First-principles data

LaYAs2 [R-3m] by r2SCAN+rVV10 → colour CIELAB (L*) 65, colour CIELAB (a*) 3, colour CIELAB (b*) -1, colour CIELAB (C*) 3
Y6GeS5 [C2/m] by r2SCAN meta-GGA → colour CIELAB (L*) 51, colour CIELAB (a*) -4, colour CIELAB (b*) -7, colour CIELAB (C*) 8
EuAl2Si2 [P-3m1] by r2SCAN meta-GGA → colour CIELAB (L*) 70, colour CIELAB (a*) 0.00, colour CIELAB (b*) -7, colour CIELAB (C*) 7
MgNi3Ge2 [P63/mmc] by r2SCAN meta-GGA → colour CIELAB (L*) 78, colour CIELAB (a*) -1, colour CIELAB (b*) 7, colour CIELAB (C*) 7
ZrTa3Nb4 [P4/mmm] by r2SCAN meta-GGA → colour CIELAB (L*) 73, colour CIELAB (a*) 9, colour CIELAB (b*) -2, colour CIELAB (C*) 9
Sr9Bi3N2 [P-3m1] by r2SCAN+rVV10 → colour CIELAB (L*) 59, colour CIELAB (a*) -7, colour CIELAB (b*) -13, colour CIELAB (C*) 15
CaPd2Sn2 [C2/m] by r2SCAN meta-GGA → colour CIELAB (L*) 80, colour CIELAB (a*) -3, colour CIELAB (b*) 16, colour CIELAB (C*) 16
Rh2HfIn [I4/mmm] by r2SCAN meta-GGA → colour CIELAB (L*) 73, colour CIELAB (a*) 3, colour CIELAB (b*) 1, colour CIELAB (C*) 3
ScFe4P12 [Im-3] by r2SCAN meta-GGA → colour CIELAB (L*) 72, colour CIELAB (a*) -1, colour CIELAB (b*) -1, colour CIELAB (C*) 1
CaNiGeH [P4/nmm] by r2SCAN meta-GGA → colour CIELAB (L*) 71, colour CIELAB (a*) 7, colour CIELAB (b*) 12, colour CIELAB (C*) 14
Y2Cu2Ag [Cmmm] by r2SCAN meta-GGA → colour CIELAB (L*) 77, colour CIELAB (a*) 7, colour CIELAB (b*) 12, colour CIELAB (C*) 14
Nb2V3Ge [P63/mmc] by r2SCAN meta-GGA → colour CIELAB (L*) 81, colour CIELAB (a*) 2, colour CIELAB (b*) 2, colour CIELAB (C*) 3
CoSbSe [Pmn21] by r2SCAN meta-GGA → colour CIELAB (L*) 76, colour CIELAB (a*) 1, colour CIELAB (b*) 0.00, colour CIELAB (C*) 1
Sr2In7Sn [P-4m2] by r2SCAN meta-GGA → colour CIELAB (L*) 82, colour CIELAB (a*) -1, colour CIELAB (b*) -7, colour CIELAB (C*) 7
Ba2CaPd4In3 [P-4m2] by r2SCAN meta-GGA → colour CIELAB (L*) 79, colour CIELAB (a*) 4, colour CIELAB (b*) 18, colour CIELAB (C*) 18
Mg3RhAl3Ge2 [P-62m] by r2SCAN meta-GGA → colour CIELAB (L*) 78, colour CIELAB (a*) 1, colour CIELAB (b*) 4, colour CIELAB (C*) 4
MnRh3H4 [Pm-3m] by r2SCAN meta-GGA → colour CIELAB (L*) 80, colour CIELAB (a*) 0.00, colour CIELAB (b*) 0.00, colour CIELAB (C*) 0.00
SrAu6Si2 [P4/mmm] by r2SCAN meta-GGA → colour CIELAB (L*) 81, colour CIELAB (a*) -1, colour CIELAB (b*) 3, colour CIELAB (C*) 4
ScCu2Ga2 [P4/nmm] by r2SCAN meta-GGA → colour CIELAB (L*) 74, colour CIELAB (a*) 6, colour CIELAB (b*) 1, colour CIELAB (C*) 6
Ag2In [I4/mmm] by r2SCAN meta-GGA → colour CIELAB (L*) 86, colour CIELAB (a*) 1, colour CIELAB (b*) 0.00, colour CIELAB (C*) 1
BaPd6Ga4 [P-6m2] by r2SCAN meta-GGA → colour CIELAB (L*) 78, colour CIELAB (a*) 2, colour CIELAB (b*) 1, colour CIELAB (C*) 2
CaPdAl5 [P4/mmm] by r2SCAN meta-GGA → colour CIELAB (L*) 84, colour CIELAB (a*) -2, colour CIELAB (b*) 5, colour CIELAB (C*) 6
La4Pd2Au5 [P2/m] by r2SCAN meta-GGA → colour CIELAB (L*) 72, colour CIELAB (a*) 5, colour CIELAB (b*) 2, colour CIELAB (C*) 6
CaMgCd4 [C2/m] by r2SCAN meta-GGA → colour CIELAB (L*) 89, colour CIELAB (a*) 0.00, colour CIELAB (b*) -1, colour CIELAB (C*) 1
Ta4GaC2 [Cmcm] by r2SCAN meta-GGA → colour CIELAB (L*) 78, colour CIELAB (a*) 2, colour CIELAB (b*) 5, colour CIELAB (C*) 6
ScMg5Pd6 [P2/m] by r2SCAN meta-GGA → colour CIELAB (L*) 82, colour CIELAB (a*) 0.00, colour CIELAB (b*) 9, colour CIELAB (C*) 9
NiCu6Au5 [Cmmm] by r2SCAN meta-GGA → colour CIELAB (L*) 84, colour CIELAB (a*) 1, colour CIELAB (b*) 9, colour CIELAB (C*) 9
Pd5Cu5Au2 [C2/m] by r2SCAN meta-GGA → colour CIELAB (L*) 82, colour CIELAB (a*) 1, colour CIELAB (b*) 5, colour CIELAB (C*) 5
AuAs [P42/mmc] by r2SCAN meta-GGA → colour CIELAB (L*) 75, colour CIELAB (a*) -1, colour CIELAB (b*) 7, colour CIELAB (C*) 7
filled skutterudite YbCo4P12 by r2SCAN meta-GGA → colour CIELAB (L*) 72, colour CIELAB (a*) -1, colour CIELAB (b*) -6, colour CIELAB (C*) 6
Sr2Pt4CuAs3 [P-4m2] by r2SCAN meta-GGA → colour CIELAB (L*) 74, colour CIELAB (a*) -1, colour CIELAB (b*) 1, colour CIELAB (C*) 1
CsRb4NaBi2 [P-6m2] by r2SCAN+rVV10 → colour CIELAB (L*) 62, colour CIELAB (a*) 8, colour CIELAB (b*) 2, colour CIELAB (C*) 8